DFT results

r2SCAN+rVV10 predicts that a neutral Zr-on-Nb antisite in Zr4NbN4 (I4/m) (36-atom cell) has an electronic DOS in a window of about ±0.4 eV centered on the Fermi energy of 0.341 states/eV per atom.